## CdSnAsSb (R3m)
BLYP results
formation energy: -0.1 eV/atom